Simulation summary

At the hybrid DFT (HSE06) level, C_i in 3C-silicon carbide [F-43m] (3C polytype, charge +1, spin 1/2, about D2 symmetry, nucleus: Si with 4 C at 1.87 to 1.90 Å, 3.08 Å from the atom with the most spin, mean of 4 alike) shows a spin density integrated over the atom's Voronoi cell of 0.001 electrons.
At the r2SCAN+rVV10 level, a slab model of the monoclinic ZrO2 (101) surface (P21/c, free-standing, 8 cation layers) (pristine surface) (remark: not checked against measurements) shows an effective CN in cation plane 1, numbered from the surface inward and averaged over both faces of 4.8, an effective CN in cation plane 2, numbered from the surface inward and averaged over both faces of 5.9, an effective CN in cation plane 3, numbered from the surface inward and averaged over both faces of 6.7 and an effective CN in cation plane 4, numbered from the surface inward and averaged over both faces of 6.6.
At the ωB97M-V//PBE0-D3(BJ) level, the gas-phase reaction In(dmae) → In + dmae (dmae: 2-dimethylaminoethoxo) (remark: not checked against measurements; spin-orbit coupling is treated only roughly) shows a bond dissociation enthalpy, ΔH_298 of 368.2 kJ/mol, a Gibbs free energy of reaction at 298 K and 1 bar of 328 kJ/mol, a Gibbs free energy of reaction at 500 K and 1 bar of 300 kJ/mol and a Gibbs free energy of reaction at 700 K and 1 bar of 271 kJ/mol.
At the hybrid DFT (HSE06) level, a Ge vacancy near the interface of pseudomorphic Si0.75Ge0.25 on Si(001) (0.7 Å into the Si0.75Ge0.25 from interface 1, at a site bonded to 4 Si) (remark: one site in one model; the defect moves or rebonds away from this site; a nearby site is lower; a lower state of another sort isn't counted; this method missed its lab check; includes rebonding) shows a position of the vertical 0 → -1 level above the top of the valence band of Si0.75Ge0.25 of 0.72 eV, a position of the vertical -1 → 0 level above the top of the valence band of Si0.75Ge0.25 of 0.37 eV and a 1D configuration coordinate offset ΔQ, charge states 0/-1 of 11.3 amu^½ Å.
At the DFT (r2SCAN) level, wurtzite Al0.67Sc0.33N with Lu on 12.5% of the cation sites (stress-free, one quasi-random Al26Sc16Lu6N48 cell, lowest unconstrained path found for polarization reversal in 48 formula units) (remark: not checked against measurements) shows a transition-state energy for polarization switching, relative to the initial polar state of 54.0 meV per formula unit.
According to RPBE ΔSCF on r2SCAN+rVV10 geometries, a surface Co atom (bonded to 7 Si, and to W of the adsorbate; 0.6 Å below the adsorbate-free surface's top heavy atom) beside reacted W(CO)6 (split into C5O5W (on Co and Si) and CO (on Co)) on (111)-oriented CoSi2 with a bare surface ending in the atomic planes Si, Co, Si (surface concentration Γ = 0.91 nm⁻²) (remark: its lab check passed, but had no case like this; other products may be lower) has a cobalt 2p3/2 core-electron binding energy shift (ΔCEBE) from the same level in the substrate of -0.18 eV.
At the rev-vdW-DF2 level, the reaction iPr-amd* → CH3CH(CH2)NC(CH3)NCH(CH3)CH3* + H* on Al-terminated θ-CuAl2(001) (iPr-amd: N,N'-diisopropylacetamidinate) (remark: this method missed its lab check) shows an activation energy from the adsorbed reactant of 1.39 eV.
According to HSE06 on r2SCAN geometries, an O atom (bonded to 2 Ga and 1 Zn at 1.84 to 2.00 Å) (the higher in coupling of 2 such) in amorphous In-Ga-Zn oxide (In:Ga:Zn = 1:1:2) (defect-free, quenched sample 5) (remark: such values missed their lab check; a learned potential made the glass) has a ¹⁷O QCC (C_Q) of 5.84 MHz.
According to HSE06 on r2SCAN geometries, an O atom (bonded to 3 Ga at 1.82 to 2.28 Å) in Ga2O3 in the amorphous state (pristine structure from quench run 3) (remark: such values missed their lab check; a learned potential made the glass) has a ¹⁷O QCC (C_Q) of 5.11 MHz.
According to RPBE//rev-vdW-DF2, the reaction TiH* → Ti* + H* on N/Ti-terminated TiN(100) (remark: this method puts whole depositions too far uphill) has a reaction energy at infinite separation of the adsorbed species of 0.93 eV.
According to r2SCAN+rVV10, wurtzite GaN with 8.33% Zn and 8.33% Si on the cation sublattice (zero pressure, one Ga40Zn4Si4N48 SQS, single-domain state) (remark: not checked against measurements) has an e33 of 0.74 C/m², an e31 of -0.45 C/m², an e15 of -0.30 C/m² and an effective piezoelectric stress coefficient e31,f of a clamped film of -0.63 C/m².
At the rev-vdW-DF2 level, AlI4* → AlI3* + I* on Al/Sc-terminated Al3Sc(111) (remark: this method missed its lab check; further bonds break past the saddle) shows an activation energy from the adsorbed reactant of 0.17 eV.